Computed values

## Hf3Zr2CrN6 [P2/m], -1% uniaxial strain along [100]
r2SCAN results
calculated band gap E_g: 0.0 eV

## CdRuNi₂C [P4/mmm]
PBEsol+DMFT results
maximum PM-phase persistent d-shell moment: 0.107 μB
maximum instantaneous local moment of a d shell: 1.473 μB
m*/m_band: 1.401

## thortveitite-type In₂Ge₂O₇, applied [001]–[010] shear of +4.5%
r²SCAN+D3(BJ) results
calculated smallest direct gap: 2.667 eV
experiment: unstrained In2Ge2O7 (C2/m): band gap 4.43 eV

## YLuSi₂ [Amm2]
PBEsol results
ΔE_f: -0.9 eV atom⁻¹

## YMnSb₂ [P4/nmm]
LDA results
remark: doubtful: it includes the strain energy of another functional's geometry
ΔE_f: -0.5 eV atom⁻¹

## Mg₂PdH₄ [I4/mmm]
SOGGA11 results
compression modulus: 67 GPa

## Ge₄SiC₅ [R3m], at a pressure of 8 GPa
r²SCAN+rVV10 results
volume per atom: 11 Å³/atom

## CsBrF₂ [R3̄m]
PBEsol results
remark: doubtful
hole effective mass (harmonic mean over directions): 3.256 m0